DFT results

O2 adsorbed on Cl-precovered Rh(111) with 4.0 Cl atoms per nm², 1.01 nm² cell by r2SCAN+rVV10//rev-vdW-DF2 (remark: the same calculation in rev-vdW-DF2 missed its lab check on clean surfaces; an adsorbed state may be short-lived; the slab's lower magnetic state isn't used) → adsorption energy relative to that on the clean surface (positive = destabilized) 0.22 eV
HI adsorbed on Cl-precovered Mo(110) with 8.9 Cl atoms per nm², 1.12 nm² cell by r2SCAN+rVV10//rev-vdW-DF2 (remark: the same calculation in rev-vdW-DF2 missed its lab check on clean surfaces; an adsorbed state may be short-lived; it binds differently on the clean surface) → adsorption energy relative to that on the clean surface (positive = destabilized) 0.77 eV
SiH3Cl adsorbed on Si-terminated NiSi2(111) precovered with 2.6 dmap per nm², 1.54 nm² cell, dmap: 1-dimethylamino-2-propoxide by r2SCAN+rVV10//rev-vdW-DF2 (remark: the same calculation in rev-vdW-DF2 missed its lab check on clean surfaces; an adsorbed state may be short-lived; the clean surface's cell may differ in width) → adsorption energy relative to that on the clean surface (positive = destabilized) -0.26 eV
EtCp-covered Ru(10-15) surface (2.4 ligands/nm²) with one H adatom added, 1.69 nm² cell by optB88-vdW//rev-vdW-DF2 (remark: the same calculation in rev-vdW-DF2 missed its lab check on clean surfaces; the clean surface's cell may differ in width) → adsorption energy relative to that on the clean surface (positive = destabilized) 0.15 eV
Al(CH3)2 adsorbed on Al-terminated θ-CuAl2(001) precovered with 2.2 acac per nm², 1.83 nm² cell, acac: acetylacetonate by rev-vdW-DF2 (remark: this method missed its lab check on clean surfaces; the surface itself rearranges; the layer has a lower arrangement that the search missed; the clean surface's cell may differ in width) → adsorption energy relative to that on the clean surface (positive = destabilized) -0.07 eV
HCHO adsorbed on Ir(111) precovered with 1.9 (MeCp) per nm², 1.61 nm² cell by r2SCAN+rVV10//rev-vdW-DF2 (remark: the same calculation in rev-vdW-DF2 missed its lab check on clean surfaces; an adsorbed state may be short-lived; the clean surface's cell may differ in width) → adsorption energy relative to that on the clean surface (positive = destabilized) 0.11 eV
SiH3N(CH3)2 adsorbed on Co/Si-terminated CoSi(100) precovered with 1.3 iPr-amd per nm², 1.56 nm² cell, iPr-amd: N,N'-diisopropylacetamidinate by r2SCAN+rVV10//rev-vdW-DF2 (remark: the same calculation in rev-vdW-DF2 missed its lab check on clean surfaces; it may split as it lands; an adsorbed state may be short-lived; the slab's lower magnetic state isn't used; the clean surface's cell may differ in width) → adsorption energy relative to that on the clean surface (positive = destabilized) 0.91 eV
adsorbed N(CH3)2 on the Si-terminated (111) surface of C54-phase TiSi2 at a preadsorbed Si coverage of 8.8 atoms nm⁻², 1.82 nm² cell by rev-vdW-DF2 (remark: this method missed its lab check on clean surfaces; the surface itself rearranges; the search may have missed a lower arrangement of the layer; the clean surface's cell may differ in width) → adsorption energy relative to that on the clean surface (positive = destabilized) 0.04 eV